{"formula": "NbRhP", "sg": "Pnma, no. 62", "xc": "DFT (r2SCAN)", "bulk modulus [GPa]": 246}
{"formula": "CsBi5S8", "sg": "C2/m", "xc": "phonons at Γ and the response to a field (r2SCAN+rVV10)", "ε_static as supplied to AMSET": 52.0, "effective phonon energy for polar optical scattering [meV]": 26}